DFT results

DFT (r2SCAN) run on crystalline AuIr gate electrode on a-HfO2 (remark: a learned potential made the glass) finished: work function of the parted electrode = 5.250 eV, unrelaxed work of separation = 1.398 J/m²
DFT (r2SCAN) run on crystalline Zr3MoN4 gate electrode on a-HfSiO4 (remark: a learned potential made the glass) finished: work function of the parted electrode = 2.441 eV, unrelaxed work of separation = 1.581 J/m²
DFT (r2SCAN) run on largely disordered Zr3V gate electrode on a-HfO2, with 4.5 O/nm² at the interface (remark: a learned potential made the glass) finished: work function of the parted electrode = 3.612 eV
DFT (r2SCAN) run on largely disordered Cd3Ru gate electrode on a-ZrO2, with 7 O/nm² at the interface (remark: a learned potential made the glass) finished: work function of the parted electrode = 4.905 eV
DFT (r2SCAN) run on Au3Be on amorphous ZrO2 (remark: a learned potential made the glass) finished: work function of the parted electrode = 4.396 eV, unrelaxed work of separation = 1.714 J/m²
DFT (r2SCAN) run on crystalline MoScN2 gate electrode on a-ZrO2, with 4.5 O/nm² at the interface (remark: a learned potential made the glass) finished: work function of the parted electrode = 5.037 eV
DFT (r2SCAN) run on crystalline Mo3NbN4 gate electrode on a-HfO2, with 7 O/nm² at the interface (remark: a learned potential made the glass) finished: work function of the parted electrode = 6.249 eV
DFT (r2SCAN) run on Ir3Y gate electrode on a-ZrO2 (remark: a learned potential made the glass) finished: work function of the parted electrode = 3.299 eV, unrelaxed work of separation = 3.227 J/m²
DFT (r2SCAN) run on crystalline CrIr gate electrode on a-Al2O3 (remark: a learned potential made the glass) finished: work function of the parted electrode = 4.961 eV, unrelaxed work of separation = 2.236 J/m²
DFT (r2SCAN) run on Pb3Bi gate electrode on a-ZrO2 (remark: a learned potential made the glass) finished: work function of the parted electrode = 3.848 eV, unrelaxed work of separation = 0.247 J/m²
DFT (r2SCAN) run on largely disordered Hf3Rh gate electrode on a-Al2O3, with 4.5 O/nm² at the interface (remark: a learned potential made the glass) finished: work function of the parted electrode = 3.778 eV
DFT (r2SCAN) run on crystalline Pt3Nb gate electrode on a-HfO2 (remark: a learned potential made the glass) finished: work function of the parted electrode = 4.680 eV, unrelaxed work of separation = 3.046 J/m²
DFT (r2SCAN) run on crystalline NbTa gate electrode on a-Al2O3, with 2 O/nm² at the interface (remark: a learned potential made the glass) finished: work function of the parted electrode = 4.666 eV, unrelaxed work of separation = 2.669 J/m²
DFT (r2SCAN) run on Hf3V gate electrode on a-HfSiO4 (remark: a learned potential made the glass) finished: work function of the parted electrode = 3.483 eV, unrelaxed work of separation = 3.292 J/m²
DFT (r2SCAN) run on crystalline WZrN2 gate electrode on a-HfO2, with 7 O/nm² at the interface (remark: a learned potential made the glass) finished: work function of the parted electrode = 5.224 eV
DFT (r2SCAN) run on largely disordered HfV gate electrode on a-ZrO2, with 7 O/nm² at the interface (remark: a learned potential made the glass) finished: work function of the parted electrode = 3.740 eV